{"compound": "CoIrV2Ge2", "space_group": "Pm", "system": "point defect Ni_Ir (site 3 of 4), site fraction 1/8", "method": "vdW-DF2", "calculated largest gap near EF [eV]": 0.463, "calculated HOMO-LUMO gap [eV]": 0.000}
{"compound": "CuSO4", "space_group": "P21/m", "method": "r2SCAN+D3(BJ)", "remark": "not the ground state", "magnetization M [μB per atom]": 0.17}
{"compound": "Bi4Sb2Se4Te5", "space_group": "P1", "system": "P substituting for Sb (next to 4 Se and 2 Te), 1 in 4", "method": "r2SCAN+rVV10", "ΔE_sub [eV]": 0.86}
{"compound": "Ga4Se3Te3", "space_group": "Cm", "system": "(010) facet, t_film = 6.1 Å", "method": "DFT-r2SCAN", "calculated minimum direct energy gap [eV]": 1.715}
{"compound": "Sn6MgBa2", "space_group": "P-3m1", "system": "(10-10) facet, t_film = 18.0 Å", "method": "HISS", "remark": "doubtful: it includes the strain energy of another functional's geometry", "specific surface energy [J/m²]": 0.38}
{"compound": "PdPt3Te8", "space_group": "C2/m", "system": "point defect Pd_Te (q = 0) (site 3 of 3), 36-atom supercell, elemental reference states", "method": "DFT-HSE06", "remark": "doubtful: it includes the strain energy of another functional's geometry", "E_form [eV]": 0.62}
{"compound": "Pb3Ba", "space_group": "R-3m", "system": "(0001) facet, t_film = 22.9 Å", "method": "DFT-r2SCAN", "mean nearest-neighbour (NN) spacing [Å]": 3.372, "film thickness t from the outermost nuclear positions [Å]": 20.28, "shortest interatomic distance [Å]": 3.174}
{"compound": "Pt5Fe", "space_group": "P-62m", "system": "point defect Ni_Fe, site fraction 1/6", "method": "r2SCAN+rVV10", "near-Fermi-level density of states (DOS, window half-width ≈ 0.4 eV) [states/eV per atom]": 0.916, "spin polarization around the Fermi energy [%]": -22.08, "net spin magnetisation per cell [Bohr magnetons]": 30.08, "largest atomic spin magnetic moment [Bohr magnetons]": 3.552}
{"compound": "Ti5Ge3", "space_group": "Fmmm", "method": "r2SCAN+D3(BJ)-ATM", "near-Fermi-level density of states (DOS, window half-width ≈ 0.4 eV) [states/eV per atom]": 0.968}
{"compound": "Al7GaP3As5", "space_group": "Pm", "system": "point defect Cd_Al (site 6 of 7), site fraction 1/14", "method": "DFT-r2SCAN", "lattice constant a [Å]": 9.773, "lattice parameter b [Å]": 3.942, "cell parameter along the c axis [Å]": 9.771, "⟨dNN⟩ (dopant site, 4-fold coordination) [Å]": 2.582, "relative change in volume per atom [%]": 1.202}
{"compound": "Sn2PdLa", "space_group": "Cmcm", "system": "(100) facet, t_film = 11.2 Å", "method": "DFT-PBEsol", "vacuum work function [eV]": 3.79}
{"compound": "SnCsS3", "space_group": "P-1", "system": "(110) facet, t_film = 14.4 Å", "method": "DFT-r2SCAN", "calculated energy band gap [eV]": 2.21, "experiment": "bulk SnCsS3 (triclinic, P-1): band gap 2.44 eV"}
{"compound": "W2VB2", "space_group": "P4/mbm", "system": "point defect Sn_V, site fraction 1/6", "method": "DFT-PBEsol", "ΔE_sub [eV]": 4.15}
{"compound": "Pb4S2SeTe", "space_group": "R-3m", "method": "DFT-HSE06", "cell volume per atom [Å3/atom]": 29.1}
{"compound": "Ni2Pd2Pt4Fe2CoMn", "space_group": "Pm", "method": "DFT-r2SCAN", "magnetization M [μB per atom]": 1.32}
{"compound": "Sc4AsSb2Bi", "space_group": "P2/m", "system": "point defect As_Bi (q = 0), 32-atom supercell, elemental reference states", "method": "r2SCAN+SOC", "E_form [eV]": -1.56}
{"compound": "GaWSe4", "space_group": "C2/m", "method": "DFT-r2SCAN", "formation energy per atom [eV per atom]": -0.37}
{"compound": "BiCuAuIn", "space_group": "P3m1", "system": "(11-20) facet, t_film = 6.5 Å", "method": "DFT (LDA)", "near-Fermi-level density of states (DOS, window half-width ≈ 0.2 eV) [states/eV per atom]": 0.554}
{"compound": "CuCoAc2O6", "space_group": "C2/m", "system": "point defect V_Cu (q = 0), 40-atom host supercell", "method": "DFT-PBEsol", "remark": "doubtful", "net spin magnetisation per cell [Bohr magnetons]": 6.658}
{"compound": "Ag3PdHf2", "space_group": "P4mm", "system": "point defect Pt_Pd, site fraction 1/4", "method": "GAM", "near-Fermi-level density of states (DOS, window half-width ≈ 0.4 eV) [states/eV per atom]": 0.459}
{"compound": "SnTe5", "space_group": "P2/m", "method": "DFT-PBEsol", "lowest ω_opt(Γ) (< 0 if imaginary) [cm-1]": 29.86}
{"compound": "AgPS", "space_group": "Pnma", "system": "(100) surface, 17.7 Å film", "method": "DFT-HSE06", "mean nearest-neighbour (NN) spacing [Å]": 2.189, "film thickness t from the outermost nuclear positions [Å]": 15.93, "shortest interatomic distance [Å]": 2.060}
{"compound": "Na2SVO4F3", "space_group": "P-1", "method": "DFT-r2SCAN", "calculated largest gap near EF [eV]": 1.617, "calculated HOMO-LUMO gap [eV]": 0.910}
{"compound": "Ni2PtFe3", "space_group": "Cmmm", "system": "(100) facet, t_film = 3.6 Å", "method": "DFT-PBEsol", "calculated energy band gap [eV]": 0.00}
{"compound": "SnAu2Ba", "space_group": "R-3m", "system": "(10-10) facet, t_film = 8.2 Å", "method": "rMS-RPBEl", "vacuum work function [eV]": 3.16}
{"compound": "In3GaP4", "space_group": "I-42m", "system": "(100) surface, 14.4 Å film", "method": "MS-PBEl", "remark": "doubtful: it includes the strain energy of another functional's geometry", "specific surface energy [J/m²]": 0.91}
{"compound": "Ti4Rh5Cu", "space_group": "P4/mmm", "system": "Co substituting for Cu, 1 in 4", "method": "DFT-PBEsol", "lattice constant a [Å]": 3.116, "cell parameter along the c axis [Å]": 14.48, "⟨dNN⟩ (dopant site, 10-fold coordination) [Å]": 2.627, "relative change in volume per atom [%]": -0.034}
{"compound": "Ca2RhGeSn", "space_group": "C2/m", "system": "(010) surface, 8.8 Å film", "method": "r2SCAN+D3(BJ)", "near-Fermi-level density of states (DOS, window half-width ≈ 0.2 eV) [states/eV per atom]": 0.479}
{"compound": "Sn2Hf2Ge4SO15", "space_group": "Cm", "system": "small pair separation", "method": "HSE12+SOC", "remark": "doubtful: it includes the strain energy of another functional's geometry", "pair binding energy (negative = bound) [eV]": -1.060}
{"compound": "Sn3TaS8", "space_group": "C2/m", "system": "2D sheet, 1L", "method": "DFT (LDA)", "near-Fermi-level density of states (DOS, window half-width ≈ 0.2 eV) [states/eV per atom]": 0.147}
{"compound": "Y8Ge3PS4", "space_group": "R-3m", "system": "neutral P interstitial, 32-atom cell, from the pure elements", "method": "r2SCAN+SOC", "remark": "doubtful: it includes the strain energy of another functional's geometry", "E_form [eV]": 1.24}
{"compound": "LiNbO2", "space_group": "P63/mmc", "system": "Sb substituting for Li, 1 in 8", "method": "DFT-r2SCAN", "ΔE_sub [eV]": 8.41}